First-principles data

compound	space group	case	method	remark	result
tetragonal Ir2TiHf	No. 123	superlattice, 1/1 stacking	vdW-DF3-opt1	-	ΔHf -0.9 eV per atom
monoclinic GaMnB	No. 12	-	DFT (PBEsol)	-	D(E) averaged from about 0.4 eV below to about 0.4 eV above EF 0.407 states/eV per atom; G_VRH 119.5 GPa; Young's modulus (Voigt–Reuss–Hill average) 299.3 GPa; ω_max(Γ) of the simulation cell 938.7 1/cm; Poisson's ratio νH in the Hill approximation 0.253; longitudinal sound speed in the polycrystalline material 7.019 km s⁻¹
Ir2Si	Pnma	-	PET-OMat-S (machine-learned potential)	-	volume 14 A^3/atom
monoclinic GaInPd2ScLa	No. 10	superlattice, 1/1 stacking	PET-OMAD-S (machine-learned potential)	-	ΔHf -0.8 eV per atom
rhombohedral NiCuCoSi3	No. 160	-	DFT (r2SCAN)	-	volume 13 A^3/atom
tetragonal PtCsFrH2	No. 107	superlattice, 1/1 stacking	PET-MAD-S 1.6+D3(BJ) (machine-learned potential)	-	G_VRH 3.88 GPa; Young's modulus (Voigt–Reuss–Hill average) 10.74 GPa; ω_max(Γ) of the simulation cell 2021 1/cm; Poisson's ratio νH in the Hill approximation 0.385
tetragonal PdV5	No. 123	-	DFT (PBEsol)	doubtful: two programs disagree under PBEsol	refractive index n (λ = 589 nm) 2.929; extinction coefficient at 589 nm 3.418; extinction coefficient at 193 nm 2.183
cubic AlCoBe4	No. 216	-	hybrid DFT (HSE06)	-	a-axis length 5.915 Å; crystal density 3.914 g cm⁻³; average nearest-neighbor distance 2.201 Å; average distance from Co to its 16 nearest neighbors 2.478 Å